Computed values

According to r²SCAN+U, Mo2O3 (space group R-3c) has a r2SCAN+U BTE phonon MFP at 50% thermal conductivity accumulation at 300 K of 101.7 nm and a Γ_4ph/Γ_total of heat-carrying phonons at 300 K (r2SCAN+U, BTE) of 2.3 %.

At the r²SCAN+U level, Ni₉O₁₀ (space group P1̄, #2) shows a r2SCAN+U BTE phonon MFP at 50% thermal conductivity accumulation at 300 K of 59.2 nm and a Γ_4ph/Γ_total of heat-carrying phonons at 300 K (r2SCAN+U, BTE) of 3.4 %.